Simulation summary

According to r²SCAN, Ag on Sn's site in rutile SnO2 in P42/mnm (charge +1, atom: Sn with 6 O at 2.05 to 2.08 Å, 3.2 Å from the defect) has a net Bader charge on Sn in the ground state of 2.58 e and a defect-induced change in the Bader charge on tin of 0.00 e.
According to r²SCAN on r²SCAN+rVV10 geometries, a Sn atom (in C4H13N2Sn; bonded to H and 2 N, and to O of the surface) of the adsorbed product of the step O-Sn(NMe2)3* → O-SnH(NMe2)2* + MeN=CH2 (earlier: Sn(NMe2)4 binds at O-H and loses NMe2 as HNMe2) on hydroxylated α-cristobalite SiO$_2$(101) (single silanols, 4.9 OH/nm²) (surface concentration Γ = 0.61 nm⁻²) (remark: the product may have lower forms) has a net Bader charge of the tin atom in the ground state of 1.98 e, a Sn Bader charge (core-hole state, incl. hole charge) of 2.22 e and a number of electrons gained by the adsorbate on core-hole formation from Bader analysis, which overestimates the charge transfer of 0.19.
At the r²SCAN level, the Mg$_{\mathrm{Zn}}$-Sn$_{\mathrm{In}}$ associate in indium gallium zinc oxide (InGaZnO$_4$) in No. 10 (Ga and Zn ordered in rows, charge +1, on the In site with 6 O at 2.17 to 2.23 Å, atom: Sn with 6 O at 2.08 to 2.13 Å, part of the defect) shows a net Bader charge on Sn in the ground state of 2.49 e.
According to r²SCAN on r²SCAN+rVV10 geometries, a Sn atom (bonded to 4 F, and to 2 O of the surface) of intact adsorbed SnF4 on hydroxylated α-Al$_2$O$_3$(0001) surface with 15.3 bridging OH groups per nm² (surface concentration Γ = 0.73 nm⁻²) (remark: at best metastable, as a reacted form is lower; a bond of the surface opens) has a net Bader charge of the tin atom in the ground state of 2.70 e, a Sn Bader charge (core-hole state, incl. hole charge) of 3.07 e and a number of electrons gained by the adsorbate on core-hole formation from Bader analysis, which overestimates the charge transfer of 0.30.
At the r²SCAN+rVV10 level, Sn adatom on a free-standing 1T-HfS$_2$ monolayer with a nearest-neighbour S divacancy across the layer, one vacancy in the top and one in the bottom face (at its landing site) shows a Bader charge on the Sn atom of -0.41 e and a distance of closest approach between Sn and Hf atoms of 3.04 Å.
At the r²SCAN on r²SCAN+rVV10 geometries level, a Sn atom (in Br2Sn; bonded to 2 Br, and to 3 Cu of the surface) of reacted SnBr4 (split into Br2Sn (on Cu) and 2 × Br (on Cu)) on uncovered (111) face of copper (surface concentration Γ = 1.14 nm⁻²) (remark: other products may be lower) shows a net Bader charge of the tin atom in the ground state of 0.76 e, a Sn Bader charge (core-hole state, incl. hole charge) of 0.56 e and a number of electrons gained by the adsorbate on core-hole formation from Bader analysis, which overestimates the charge transfer of 1.12.
At the r²SCAN+rVV10 level, one Sn atom on a substrate-free GaSe single layer with an isolated Se vacancy in the uppermost Se plane (adsorption site on approach from below) shows a Bader charge on the Sn atom of 0.59 e, a Hirshfeld-partitioned spin magnetization on Sn of 0.72 Bohr magnetons, a total magnetization of 0 Bohr magnetons and a distance of closest approach between Sn and Se atoms of 2.76 Å.
At the r²SCAN level, the Sn$_{\mathrm{Hf}}$-O$_{\mathrm{i}}$ associate in monoclinic HfO$_2$ (charge 0, on the O site with 3 Hf at 2.04 to 2.14 Å, atom: Sn with 7 O at 2.04 to 2.23 Å, part of the defect) shows a net Bader charge on Sn in the ground state of 2.56 e.
According to r²SCAN, Sn_Sb at the (111) intrinsic stacking fault in gallium antimonide (GaSb) in No. 216 (net charge -1 e) has a Bader charge of Sn at the site nearest the fault plane of -0.03 e, a nearest-neighbour distance of Sn at the site closest to the fault plane of 2.606 Å, a Bader charge of Sn far from the fault of -0.03 e and a distance between Sn and its closest neighboring atom, far from the fault of 2.602 Å.
At the r²SCAN+rVV10 level, an Sn adatom on suspended graphene with a double vacancy in which 4 of the edge carbons are substituted by O (at its landing site) shows a Bader charge on the Sn atom of 1.26 e, a Hirshfeld-partitioned spin magnetization on Sn of 0.00 Bohr magnetons, a total magnetization of 0 Bohr magnetons, a distance of closest approach between Sn and O atoms of 2.04 Å and a distance of closest approach between Sn and C atoms of 2.21 Å.
According to r²SCAN, amorphous AlN with one added Sn atom (charge state 0, averaged over the lowest-energy site in each cell) (remark: a learned potential made the glass) has a Bader charge on the Sn atom of -0.10 e and a total magnetization of 0 Bohr magnetons.
At the r²SCAN on r²SCAN+rVV10 geometries level, a Sn atom (in C4H12N2Sn; bonded to 2 N, and to 2 Cl of the surface) of reacted Sn(NMe2)4 (split into C4H12Cl2N2Sn (with Cl2 from the slab, with no bond to the surface) and 2 × C2H6N (on Si)) on Cl–Si(100)(2×1) with one Si–Cl bond per dimer atom (surface concentration Γ = 0.85 nm⁻²) (remark: other products may be lower; less sure, as electrons probably drifted into a level that the hole pulls down) shows a Sn Bader charge (core-hole state, incl. hole charge) of 2.18 e and a number of electrons gained by the adsorbate on core-hole formation from Bader analysis, which overestimates the charge transfer of 0.43.